When the reaction Si3H8(g) → Si2H5* + SiH3* (dissociative adsorption) at the two atoms of one dimer (bare Si and bare Si) on otherwise passivated Si(001)-(2×1):Cl surface (slab area 2.36 nm² per cell) is calculated with transition-state theory on RPBE//r2SCAN+rVV10 (remark: r2SCAN+rVV10 missed its lab check on barriers), the log10(r/s⁻¹) per free site from the gas at 1 Torr and 400 °C is -8.9, the log10(r/s⁻¹) per free site from the gas at 1 Torr and 600 °C is -6.9, the log10(r/s⁻¹) per free site from the gas at 1 Torr and 800 °C is -5.6 and the log10(r/s⁻¹) per free site from the gas at 1 Torr and 1000 °C is -4.6. We ran transition-state theory on r2SCAN+rVV10 on the etch step HBr(g) → Br (on 1 In) + H (on 1 As) (HBr splitting its H-Br bond, starting over In and As) on clean InAs(110) slab (1.57 nm^2 surface supercell) (remark: not checked against measurements) and found that its log10(rate/s⁻¹) per free site, from the gas at 1 Torr and 600 °C is 4.2, its log10 k_ads→TS (s⁻¹) at 25 °C, adsorbed state as reactant is 10.1, its log10 k_ads→TS (s⁻¹) at 250 °C, adsorbed state as reactant is 10.7 and its log10 k_ads→TS (s⁻¹) at 600 °C, adsorbed state as reactant is 11.1. When the reaction P(SiH3)3(g) + Cl* → P(SiH3)2* + SiH3Cl(g) (exchange with a surface group; the two bonds swap partners) at a surface Ge atom on chlorine-passivated germanium (001) surface with 2×1 periodicity (periodic surface cell, 2.56 nm²) is calculated with transition-state theory on HSE06-D3(BJ)//r2SCAN+rVV10 (remark: not checked against measurements), the log10(rate/s⁻¹) per free site from the gas at 1 Torr, 300 °C is -2.3, the log10(rate/s⁻¹) per free site from the gas at 1 Torr, 400 °C is -2.1, the log10(rate/s⁻¹) per free site from the gas at 1 Torr, 500 °C is -2.0, the log10 k_ads→TS (k in s⁻¹) at 300 °C is 6.2, the log10 k_ads→TS (k in s⁻¹) at 400 °C is 6.9 and the log10 k_ads→TS (k in s⁻¹) at 500 °C is 7.4. We ran transition-state theory on HSE06-D3(BJ)//r2SCAN+rVV10 with a ωB97M-V cluster correction on the reaction AsH3(g) → AsH2* + H* (dissociative adsorption; AsH2 goes to the Si atom and H to the Ge atom) at two bonded surface atoms (bare Si and bare Ge) on H/Si(110) surface, H-covered everywhere but the reaction site (periodic surface cell, 1.25 nm²) (remark: r2SCAN+rVV10 missed its lab check on barriers) and found that its log10(rate/s⁻¹) per free site from the gas at 1 Torr, 400 °C is 2.3, its log10(rate/s⁻¹) per free site from the gas at 1 Torr, 600 °C is 2.3, its log10(rate/s⁻¹) per free site from the gas at 1 Torr, 800 °C is 2.4, its log10(rate/s⁻¹) per free site from the gas at 1 Torr, 1000 °C is 2.5, its log10 k_ads→TS (k in s⁻¹) at 400 °C is 6.9 and its log10 k_ads→TS (k in s⁻¹) at 600 °C is 8.3. We ran transition-state theory on RPBE//r2SCAN+rVV10 on the etch step (*O)3Si(OH) + HF(g) → (*O)2SiF(OH) + *OH (HF breaking the Si-O back bond) on amorphous SiO2 with 2.1 OSiMe3 and 2.1 OH per nm² (at the Si that starts bonded to O at 1.60, O at 1.61, O at 1.62 and O at 1.65 Å, whose 1.60 Å bond breaks, 1.45 nm² cell) (remark: r2SCAN+rVV10 missed its lab check on barriers; one patch of a glass that a learned potential made; one site of one small amorphous model) and found that its log10(r/s⁻¹) for barrier crossing per vacant site from the gas at 1 Torr and 25 °C is -21.8, its log10(r/s⁻¹) for barrier crossing per vacant site from the gas at 1 Torr and 250 °C is -11.6, its log10(r/s⁻¹) for barrier crossing per vacant site from the gas at 1 Torr and 600 °C is -6.1 and its log10 of the elementary-step rate constant in s⁻¹ from the adsorbed state at T = 25 °C is -13.7. When the reaction SiH2Cl2(g) → SiHCl2* + H* (dissociative adsorption) at the two atoms of one dimer (bare Si and bare Si) on Si₀.₂₅Ge₀.₇₅(001)-(2×1), clean surface (periodic surface cell, 2.51 nm²) is calculated with transition-state theory on RPBE//r2SCAN+rVV10 (remark: r2SCAN+rVV10 missed its lab check on barriers; one random arrangement of the alloy), the log10(rate/s⁻¹) per free site from the gas at 1 Torr, 300 °C is -2.8, the log10(rate/s⁻¹) per free site from the gas at 1 Torr, 400 °C is -2.2 and the log10(rate/s⁻¹) per free site from the gas at 1 Torr, 500 °C is -1.7. We ran transition-state theory on HSE06-D3(BJ)//r2SCAN+rVV10 on the ligand transfer F* + HCl → Cl* + HF, which hands Cl to the added Zr atom (originally bonded to 6 F) on β-ZrF₄(100) + 1 ZrF₄ unit (1.54 nm^2 surface supercell) (remark: r2SCAN+rVV10 missed its lab check on barriers; the products lie above the transition state; the saddle may be that of another motion) and found that its log10(rate/s⁻¹) per free site, from the gas at 1 Torr and 350 °C is 4.7, its log10 k_ads→TS (s⁻¹) at 150 °C, adsorbed state as reactant is 10.9, its log10 k_ads→TS (s⁻¹) at 250 °C, adsorbed state as reactant is 11.2 and its log10 k_ads→TS (s⁻¹) at 350 °C, adsorbed state as reactant is 11.4. We ran transition-state theory on r2SCAN+rVV10 on the reaction NH3(g) + CH3* → NH2* + CH4(g) (exchange with a surface group; the molecule's H atom bonds to the surface group's C atom, and the rest of the molecule stays on the surface) at a surface Ga atom on GaN(0001) under +1.5% lateral strain with an adlayer of hydrogen outside the reaction site (0.75 ML H coverage, H on an adjacent Ga, 1.08 nm² surface cell) (remark: not checked against measurements) and found that its log10(rate/s⁻¹) per free site from the gas at 1 Torr, 700 °C is 4.3, its log10(rate/s⁻¹) per free site from the gas at 1 Torr, 900 °C is 3.9, its log10(rate/s⁻¹) per free site from the gas at 1 Torr, 1100 °C is 3.7, its log10 k_ads→TS (k in s⁻¹) at 700 °C is 6.0, its log10 k_ads→TS (k in s⁻¹) at 900 °C is 7.2 and its log10 k_ads→TS (k in s⁻¹) at 1100 °C is 8.1. We ran transition-state theory on rev-vdW-DF2//r2SCAN+rVV10 on the reaction O-Hf(OMe)3* + H2O → O-Hf(OH)(OMe)2* + MeOH (co-reactant's ligand exchange; following O-H* + Hf(OMe)4 → O-Hf(OMe)3* + MeOH; the grafted Hf is bonded to two O of the surface) on hydroxylated monoclinic HfO₂(1̄11) with 2.3 terminal and 2.3 bridging OH/nm² (periodic surface cell, 1.31 nm²) (remark: r2SCAN+rVV10 missed its lab check on barriers; the barrier may be largely the molecule's release from another site; the products lie above the transition state) and found that its log10(rate/s⁻¹) per free site from the gas at 1 Torr, 300 °C is 3.3, its log10(rate/s⁻¹) per free site from the gas at 1 Torr, 400 °C is 3.1, its log10 k_ads→TS (k in s⁻¹) at 100 °C is 0.7, its log10 k_ads→TS (k in s⁻¹) at 200 °C is 3.4, its log10 k_ads→TS (k in s⁻¹) at 300 °C is 5.1 and its log10 k_ads→TS (k in s⁻¹) at 400 °C is 6.3. When the reaction O-H* + InMe3 → O-InMe2* + CH4 (first ligand exchange) on hydroxylated anatase TiO₂(001) (4.7 terminal OH nm⁻²) (periodic surface cell, 1.28 nm²) is calculated with transition-state theory on rev-vdW-DF2//r2SCAN+rVV10 (remark: r2SCAN+rVV10 missed its lab check on barriers), the log10(rate/s⁻¹) per free site from the gas at 1 Torr, 200 °C is 4.6, the log10(rate/s⁻¹) per free site from the gas at 1 Torr, 300 °C is 3.7, the log10(rate/s⁻¹) per free site from the gas at 1 Torr, 400 °C is 3.2, the log10 k_ads→TS (k in s⁻¹) at 100 °C is 10.0, the log10 k_ads→TS (k in s⁻¹) at 200 °C is 10.7 and the log10 k_ads→TS (k in s⁻¹) at 300 °C is 11.1. We ran transition-state theory on RPBE//r2SCAN+rVV10 on the reaction SiHCl3(g) → SiHCl2* + Cl* (dissociative adsorption) at the two atoms of one dimer (bare Si and bare Si) on otherwise H-covered Si(001)-2×1, with one As atom just under the site (2.36 nm² cell) (remark: r2SCAN+rVV10 missed its lab check on barriers) and found that its log10(rate/s⁻¹) per free site from the gas at 1 Torr, 400 °C is -5.7, its log10(rate/s⁻¹) per free site from the gas at 1 Torr, 600 °C is -4.2, its log10(rate/s⁻¹) per free site from the gas at 1 Torr, 800 °C is -3.2 and its log10(rate/s⁻¹) per free site from the gas at 1 Torr, 1000 °C is -2.5. When the ligand transfer F* + SiCl2(CH3)2 → Cl* + SiFCl(CH3)2, which hands Cl to a top Sc atom (originally bonded to 5 F) on 5-fold site on the ScF₃(100) surface (1.62 nm^2 surface supercell) is calculated with transition-state theory on HSE06-D3(BJ)//r2SCAN+rVV10 (remark: r2SCAN+rVV10 missed its lab check on barriers), the log10(rate/s⁻¹) per free site, from the gas at 1 Torr and 150 °C is 1.0, the log10(rate/s⁻¹) per free site, from the gas at 1 Torr and 250 °C is 0.6, the log10(rate/s⁻¹) per free site, from the gas at 1 Torr and 350 °C is 0.3, the log10 k_ads→TS (s⁻¹) at 150 °C, adsorbed state as reactant is 2.6, the log10 k_ads→TS (s⁻¹) at 250 °C, adsorbed state as reactant is 4.2 and the log10 k_ads→TS (s⁻¹) at 350 °C, adsorbed state as reactant is 5.3.